Computed values

1. Cd₂Ca₃P₄ (space group C2/m): SevenNet-0 (machine-learned potential) (remark: without LO-TO splitting) highest zone-center phonon frequency 375 cm⁻¹
2. BaSrCa2Cu (space group P4/mmm): GGA-PBEsol (remark: without LO-TO splitting) highest zone-center phonon frequency 186 cm⁻¹
3. In₅N₂PAs₂ (space group R3m): r²SCAN (remark: without LO-TO splitting) highest zone-center phonon frequency 527 cm⁻¹
4. GaNi₂Mg (space group P4/mmm): HSE (remark: without LO-TO splitting) highest zone-center phonon frequency 341 cm⁻¹
5. NbCsNa₂O₄ (space group I-42m): r2SCAN+D3(BJ) (remark: without LO-TO splitting) highest zone-center phonon frequency 812 cm⁻¹
6. Nb2Ru (space group P-3m1): HSE (remark: without LO-TO splitting) highest zone-center phonon frequency 255 cm⁻¹
7. Cd2GeSiAs4 (space group I-4): PET-OMAD-S (machine-learned potential) (remark: without LO-TO splitting) highest zone-center phonon frequency 369 cm⁻¹
8. BiHgLiF₆ (space group P3): r²SCAN (remark: without LO-TO splitting) highest zone-center phonon frequency 415 cm⁻¹